Te4Sb3AsBr4 [Cm], on the lattice of Te4Sb3AsI4 by DFT (LDA) → calculated minimum vertical band gap 0.822 eV
Na2TeI6 [P-31m] by rVV10 (remark: doubtful: two programs disagree under rVV10) → effective mass of electrons 0.60 m0
YSn3As4 [Pm-3m] by DFT-PBEsol → K_0 75 GPa
Ga5N2As3 [R3m], on the lattice of Ga5N2P3 by PET-MAD-S 1.6 (machine-learned potential) → lowest optical-branch frequency at the BZ center (negative for an imaginary mode) 44.97 cm^-1
ordered Mg0.5Cd0.5S0.25Te0.75 [Cm] by DFT (r2SCAN) → static k value 8.7
LaPdGaZn [R3m] by DFT-PBEsol → volume 20.5 Å3/atom
AgGa3As2Te2 [P-4m2] by DFT-PBEsol → elastic modulus C44 28.32 GPa, Voigt-Reuss-Hill Poisson ratio ν_VRH 0.319, polycrystalline P-wave velocity 3.936 km/s, transverse elastic wave velocity in the polycrystal 2.029 km/s, Debye temperature (elastic) 227.9 K
VCuAl2 [P4/mmm] by DFT (LDA) → volume 12.9 Å3/atom